{"formula": "Q³ α-cristobalite SiO2(101) surface (4.9 SiOH nm⁻²)", "case": "band of the O-H stretch of hydrogen-bonded OH bonded to Si (the higher in wavenumber of 2 such; one mode per cell) at the reacting site before the step O-Mo(NMe2)3* → O-MoH(NMe2)2* + MeN=CH2 (earlier: Mo(NMe2)4 binds at O-H and loses NMe2 as HNMe2), 1.6 nm² cell", "xc": "r2SCAN+rVV10", "remark": "such values missed their lab check in r2SCAN+rVV10; rough for a hydrogen-bonded group", "fundamental frequency in the Morse oscillator model [cm⁻¹]": 3323}
{"formula": "β-Si3N4(0001) with 6.0 OH and 6.0 NH per nm²", "case": "band of the O-H stretch of hydrogen-bonded OH bonded to Si (the higher in wavenumber of 2 such; 2 modes per cell) at the reacting site after the step O-H* + Hf(NMe2)4 → O-Hf(NMe2)3* + HNMe2, 1.5 nm² cell", "xc": "r2SCAN+rVV10", "remark": "such values missed their lab check in r2SCAN+rVV10; the product may have lower forms; rough for a hydrogen-bonded group", "fundamental frequency in the Morse oscillator model [cm⁻¹]": 3298}